DFT results

Calculations on the reaction AlH(N(CH3)2)* → Al(N(CH3)2)* + H* on Al-terminated RuAl(100) with rev-vdW-DF2 (remark: this method missed its lab check) yield a reaction barrier measured from the adsorbed reactant of 0.93 eV.